formula & system & theory & remark & mean length of the Mg atom's bonds to the host (in the top atomic layer (a covered site)) [Å] \\
\hline
H-covered GaN(0001) surface & neutral Mg atom on Ga's site, 0.75 ML H coverage, 1.05 nm² surface cell & r²SCAN+rVV10 & includes a rearrangement of the surface; the polar slab has an unscreened field & 2.00 \\